Calculated properties

When Co₃ZrTi₂ (#123) is calculated with MACE-MPA-0 (machine-learned potential), the volume is 14.1 Å³/atom.
When Al₂PdPtLa (#129) is calculated with HISS, the density of states within about 0.4 eV of the Fermi level is 0.537 states/eV per atom.
We ran BEEF-vdW on the (111) facet of Mg₂C (dimagnesium carbide) (#225) (18.8 Å slab) and found that its ionization potential is 3.20 eV.
When a neutral Sc monovacancy (13-fold site) in PtSc₃C (#74) (30-atom cell, μi = μi(pure element)) is calculated with hybrid DFT (HSE06) (remark: doubtful: it includes the strain energy of another functional's geometry), the formation energy is 3.93 eV.
We ran PBEsol+DMFT on ZnNiLa (#189) and found that its largest lasting moment of a d shell in the paramagnet is 0.050 μB, its largest instantaneous moment of a d shell is 0.988 μB and its mass enhancement of the quasiparticles is 1.108.
When a two-dimensional structure of Li₂IrCl₆ (lithium hexachloroiridate(IV)) (#148) (2 ML) is calculated with vdW-DF (remark: doubtful: the smearing may have much effect on the result), the magnetic moment is 0.08 μB/atom.
When Lu2Pt10AsP (I4/mmm) is calculated with MVS, the density of states within about 0.4 eV of the Fermi level is 0.218 states/eV per atom.
We ran AM05 on substitutional Ir on the Fe site (8-fold site) in xifengite (Fe₅Si₃) (1 out of 20) and found that its density of states within about 0.4 eV of the Fermi level is 0.889 states/eV per atom, its spin polarisation near the Fermi level is -36.83 %, its net spin moment of the cell is 28.15 μB and its largest spin moment on one atom is 1.771 μB.
We ran hybrid DFT (HSE06) on Ba₄SiBr₄ (#2) and found that its computed band gap is 0.96 eV.
We ran HSE06+D3(BJ) on a sheet of NbTi2SnS8 (C2) (3 layers) and found that its work function is 5.67 eV.
When Ni substituting for Co (site 4 of 5) in IrCo9 (P-6m2) (11.1% Ni) is calculated with AM05, the density of states within about 0.4 eV of the Fermi level is 1.085 states/eV per atom, the spin polarisation near the Fermi level is -38.44 %, the net spin moment of the cell is 13.56 μB and the largest spin moment on one atom is 1.641 μB.
We ran DFT-PBEsol on ordered ZnGa₁.₅Al₁.₂₅In₀.₂₅ (#12) and found that its mean distance from Al to its 12 nearest neighbours is 2.883 Å and its mean distance from In to its 12 nearest neighbours is 2.956 Å.
We ran TASK on Al₄RuTaTi₂ (#25) and found that its density of states within about 0.4 eV of the Fermi level is 0.567 states/eV per atom.
We ran HISS on a neutral O monovacancy (site 1 of 7) in Zr₆Ba₂O₁₃ (#12) (calculated in a cell of 42 atoms) and found that its density of states within about 0.4 eV of the Fermi level is 0.072 states/eV per atom.
When a neutral vanadium monovacancy (site 1 of 3) in AlMn₆V₅ (#71) (calculated in a cell of 24 atoms) is calculated with r2SCAN+rVV10 (remark: doubtful), the density of states within about 0.4 eV of the Fermi level is 0.544 states/eV per atom, the spin polarisation near the Fermi level is -1.78 %, the net spin moment of the cell is 11.17 μB and the largest spin moment on one atom is 2.957 μB.
When Ti7C2N5 (R-3m) is calculated with PBEsol+U, the density of states within about 0.4 eV of the Fermi level is 0.349 states/eV per atom.